First-principles data

## cubic perovskite SrGeO3
r2SCAN, averaged at 300 K, over all directions results
direction-averaged hole mass: 1.72 mₑ

## Mg2Ge3O8 [P4332, cubic]
r2SCAN, without spin-orbit coupling, averaged at 300 K, over all directions results
direction-averaged hole mass: 22.42 mₑ

## Bi12OsO20 [I23, cubic]
r2SCAN, averaged at 300 K, over all directions results
direction-averaged hole mass: 5.55 mₑ

## Hg3SbBr2Cl [Pm, monoclinic]
r2SCAN+rVV10, without spin-orbit coupling, averaged at 300 K results
direction-averaged hole mass: 0.19 mₑ

## SrAu2GeSe4 [I222, orthorhombic]
r2SCAN, averaged at 300 K, over all directions results
direction-averaged hole mass: 0.60 mₑ

## Na3BiMg2O6 [C2/m, monoclinic]
r2SCAN+rVV10, averaged at 300 K results
direction-averaged hole mass: 4.79 mₑ

## InAlO3 [P63/mmc, hexagonal]
r2SCAN+rVV10, averaged at 300 K results
direction-averaged hole mass: 2.00 mₑ

## laurionite-type Pb(OH)I
r2SCAN, averaged at 300 K, over all directions results
direction-averaged hole mass: 1.33 mₑ